* V<sub>6</sub>Ni<sub>3</sub>Pt (space group Amm2): SOGGA density of states within about 0.4 eV of the Fermi level 0.943 states/eV per atom
* Ti2GaC MAX phase (space group P63/mmc), (11-20) surface, 6.1 Å film: r²SCAN+SOC (remark: doubtful: it includes the strain energy of another functional's geometry) surface energy 2.45 J/m²
* Ni<sub>9</sub>GeSb<sub>2</sub> (space group P4/mmm): PET-OMat-S (machine-learned potential) formation energy -0.18 eV per atom
* In<sub>2</sub>Ga<sub>2</sub>BAs<sub>5</sub> (space group Cm): DFT (r2SCAN) calculated smallest direct gap 0.466 eV
* Sr<sub>2</sub>Pt<sub>3</sub>AuSi<sub>4</sub> (space group P-4m2), neutral Pt-on-Au antisite defect, cell size N<sub>atoms</sub> = 40: HISS density of states within about 0.4 eV of the Fermi level 0.332 states/eV per atom
* TiNb2Mo4Al (space group R-3m), neutral Al-on-Nb antisite, 32-atom cell: DFT-PBEsol density of states within about 0.4 eV of the Fermi level 0.936 states/eV per atom
* CsMgI3 (space group P63/mmc), (10-10) surface, 14.1 Å film: DFT (LDA) (remark: doubtful: it includes the strain energy of another functional's geometry) surface energy 0.10 J/m²
* MnFeAlB<sub>2</sub> (space group C2/m): DFT (r2SCAN) calculated band gap 0.00 eV
* Sr<sub>2</sub>Pd<sub>3</sub>ZnSi<sub>4</sub> (space group P-4m2): hybrid DFT (HSE06) formation energy -0.66 eV per atom
* ZrTa<sub>5</sub>Mo<sub>6</sub>(001) surface (space group Immm), thickness t = 13.6 Å: hybrid DFT (HSE06) density of states within about 0.2 eV of the Fermi level 0.700 states/eV per atom
* Rh<sub>5</sub>Ni<sub>2</sub> (space group I4/mmm), neutral Rh-site vacancy (site 3 of 3), cell size N<sub>atoms</sub> = 35: DFT-PBEsol (remark: doubtful) net spin moment of the cell 6.848 μB
* In<sub>5</sub>GaPAs<sub>5</sub> (space group Cm): DFT-PBEsol energy of mixing from Ga6PAs5 and In6PAs5 in the Cm structure 6.975 meV/atom
* Mn2CoNi9 (space group P4/mmm), Fe substituting for Mn, 1 in 8: r²SCAN+rVV10 density of states within about 0.4 eV of the Fermi level 0.722 states/eV per atom, spin polarisation near the Fermi level -57.91 %, net spin moment of the cell 62.42 μB, largest spin moment on one atom 3.660 μB
* Ta<sub>8</sub>Ga<sub>2</sub>AlGeC<sub>4</sub> (space group Imm2): DFT (r2SCAN) density of states within about 0.4 eV of the Fermi level 0.362 states/eV per atom, energy of mixing from Ta4GaAlC2 and Ta4GaGeC2 in the P-6m2 structure 13.07 meV/atom
* Mg<sub>3</sub>PtPd (space group Cmcm): PET-MAD-S 1.6 (machine-learned potential) lowest optical phonon at the zone centre (negative if imaginary) 51.87 cm⁻¹
* HgGa2Se2 (space group C2/m), (010) surface, 9.3 Å film: TM ionization potential 4.99 eV
* TiVC (space group I-4m2), neutral C-site vacancy (next to 4 Ti and 2 V), 30-atom host supercell, chemical potentials taken from the elemental phases: DFT (LDA) (remark: doubtful: it includes the strain energy of another functional's geometry) formation energy 2.75 eV
* Cd<sub>3</sub>Zn<sub>2</sub>SSe<sub>4</sub> (space group R3m): Stillinger-Weber (force field) lowest optical phonon at the zone centre (negative if imaginary) 42.00 cm⁻¹
* Zr<sub>4</sub>RuAlC<sub>2</sub> (space group P-6m2): r²SCAN+SOC calculated band gap 0.00 eV
* BaSb2Ga2O7 (space group R32): hybrid DFT (HSE06) formation energy -1.95 eV per atom
* BaRuCoO<sub>5</sub>(010) surface (space group C2/c), thickness t = 9.3 Å: WC (remark: doubtful) net magnetic moment 0.25 μB per atom
* Ti2MoC2Si (space group P-6m2), neutral Ti vacancy (3-fold site), 48-atom cell, from the pure elements: hybrid DFT (HSE06) (remark: doubtful: it includes the strain energy of another functional's geometry) formation energy 5.36 eV
* Sc<sub>4</sub>O (space group Cmce): DFT-PBEsol elastic Debye temperature 413.8 K
* W<sub>2</sub>TiSi<sub>2</sub>C<sub>5</sub> (space group R3m), Ge replacing C (site 3 of 5), substituted fraction x = 1/20: HISS density of states within about 0.4 eV of the Fermi level 0.263 states/eV per atom